First-principles data

orthorhombic PtGeSe (space group Pca21, No. 29), vacant Ge site, in the growth that favours it most by r2SCAN with HSE06 band edges => formation energy E_f of the defect with charge +2 for a Fermi level at the top of the valence band 0.49 eV, formation energy E_f of the defect with charge +1 for a Fermi level at the top of the valence band 1.18 eV, formation energy E_f of the defect with charge 0 for a Fermi level at the top of the valence band 2.03 eV
clinopyroxene magnesium metagermanate (space group C2/c, No. 15), (0 1 0) surface, outermost layer 2 O, subsurface Mg, from the bulk band edges by DFT-r2SCAN => conduction band minimum below the vacuum level 3.62 eV